missing O atom near the interface of amorphous Al2O3 with amorphous SiO2, 0.5 angstroms inside the SiO2 (amorphous) from interface 1 / DFT (r2SCAN) (remark: one site in one model; a metastable level in HSE06; a lower state of another sort isn't counted; the same calculation in HSE06 missed its lab check) / +2/+1 CTL referenced to the VBM of amorphous Al2O3: 1.63 eV